Simulation summary

According to HSE06, triclinic NaLiLu₂N₈O₂₄ (space group P1) has a computed band gap of 5.19 eV.
At the r²SCAN+rVV10 level, rhombohedral Sb₄S₃ (space group R3̄m) shows a computed band gap of 0.00 eV.
According to r²SCAN, monoclinic WSc₂O₅ (space group C2/m) has a computed band gap of 0.24 eV.
According to r²SCAN, triclinic Sc₃ZnCu₂Sr₃F₁₈ (space group P1̄) (without spin polarization) has a computed band gap of 0.00 eV.
At the r²SCAN level, ZnGa2TiO6 (space group Cm) shows a computed band gap of 2.60 eV.
At the G0W0 with spin-orbit coupling level, AlOBr (space group Pca21) shows a computed band gap of 5.95 eV.
According to HSE06+D3, orthorhombic Cu₅Se₃ (space group Pmmn) has a computed band gap of 0.00 eV.
At the HSE06 level, rhombohedral AlCdSbTe (space group R3m) shows a computed band gap of 1.78 eV.
According to HSE06, orthorhombic MnGeTe₂ (space group Pmn2₁) has a computed band gap of 0.77 eV.
At the HSE06 level, orthorhombic Al₄Ga₇As₁₁ (space group Imm2) shows a computed band gap of 1.85 eV.
At the HSE06 level, monoclinic Fe₆Bi₅CsO₁₇ (space group C2) shows a computed band gap of 3.39 eV.
At the HSE06 level, Ba2MgC6O6N6 (space group R-3) shows a computed band gap of 5.69 eV.
At the r²SCAN+U+rVV10 level, orthorhombic Ni₂Bi₂O₅ (space group P2₁2₁2) shows a computed band gap of 1.73 eV.
According to HSE06, monoclinic ZnHg₂Te₃ (space group Cc) has a computed band gap of 0.66 eV.
According to r²SCAN+rVV10, monoclinic copper(II) telluride (space group C2/m) (without spin polarization) has a computed band gap of 0.00 eV.
According to r²SCAN+U, tetragonal PdCoSr₂O₄ (space group P4/mmm) has a computed band gap of 0.65 eV.